{"formula": "cubic In2O3", "case": "indium vacancy", "xc": "HSE06", "remark": "v_In(+2) can rearrange into a lower defect; the host may rearrange around v_In(+2); shallow levels aren't counted", "highest stable charge [e]": 2}
{"formula": "ScUS4", "sg": "C2/m", "xc": "r²SCAN+rVV10", "computed band gap [eV]": 1.0}